{"formula": "Sb3GaSe4Te2", "sg": "Cm", "case": "sheet, 1 layer", "xc": "r²SCAN+D3(BJ)", "cleaving energy [J m-2]": 0.32}